| crystal | space group | method | calculated band gap [eV] |
|---|---|---|---|
| C<sub>14</sub>H<sub>12</sub>CdO<sub>8</sub>S | P2/c | HSE06 | 4.40 |